r²SCAN + spin-orbit coupling predicts that CsTlPbBr6 (space group P312) has a valence spin splitting of 62 meV and a conduction spin splitting of 0.00 meV. r2SCAN gives SrScPt2Zn (space group I-4m2) a unscreened plasma energy of free electrons of 3.84 eV, a least unscreened plasma energy over polarisations of 3.56 eV, a lowest plasmon of 8.24 eV, a plasmonic quality −ε1/ε2 at 633 nm of 0.06, a sunlight absorbed by an opaque piece of 48 % and a daylight through a 10 nm film of 37 %. r2SCAN gives Ta5ScC5 (space group C2/m) (remark: metallic, and in good metals electrons carry most of the heat) a bulk over shear modulus of 1.57, a longitudinal sound speed of 6.39 km/s, a transverse sound speed of 3.75 km/s, a mean sound speed of 4.16 km/s, a Debye temperature of 540 K and a minimum lattice thermal conductivity of 1.5 W/(m K). r²SCAN+U predicts that FeTlRb2F6 (space group P21/c) has a sizes of spin moments (with spin-orbit coupling, Fe) of 4.08 μB.